| formula | space group | system | functional | average outward displacement of the defect's nearest neighbors [Å] | largest host-atom relaxation distance [Å] |
|---|---|---|---|---|---|
| P2S7 | P-1, triclinic | neutral P-site vacancy (site 1 of 2), simulation box of 36 atoms | HSE06+D3 | -0.368 | 1.806 |
| RuCu4Al10 | I4/mmm, tetragonal | neutral Al-site vacancy (site 2 of 3), simulation box of 30 atoms | r²SCAN | -0.008 | 0.102 |
| Yb2SnGe2 | P4/mbm, tetragonal | neutral Sn-site vacancy, simulation box of 30 atoms | r²SCAN | -0.076 | 0.118 |
| NbPd14Al | P4/mmm, tetragonal | neutral Pd-site vacancy (site 2 of 5), simulation box of 32 atoms | r²SCAN | -0.019 | 0.032 |
| Sr3VSi2O8 | P-3m1, trigonal | neutral Si-site vacancy, simulation box of 42 atoms | r²SCAN | 0.280 | 0.763 |
| GaAlAsSb | P-4m2, tetragonal | neutral Ga-site vacancy, simulation box of 32 atoms | r²SCAN | -0.223 | 0.335 |
| Pb7STe6 | C2/m, monoclinic | neutral Pb-site vacancy (site 3 of 4), simulation box of 42 atoms | r²SCAN | 0.138 | 0.285 |
| Sc5In2Al | I4/mmm | neutral Sc vacancy (next to 2 Al, 4 In and 6 Sc), 32-atom cell | r²SCAN | -0.049 | 0.155 |
| W2S3Te | P3m1 | neutral Te vacancy (site 2 of 2), 36-atom cell | r2SCAN+D3(BJ) | -0.093 | 0.108 |
| FrTl3I4 | Cmmm, orthorhombic | neutral Tl-site vacancy (site 1 of 2), simulation box of 32 atoms | r²SCAN | -0.021 | 0.137 |
| ScPd14Zn | P4/mmm | neutral Pd vacancy (site 2 of 5), 32-atom cell | r²SCAN | -0.032 | 0.048 |
| ScIr2NiB | P4/mmm, tetragonal | neutral Ni antisite on the Sc site, simulation box of 30 atoms | r²SCAN | -0.020 | 0.105 |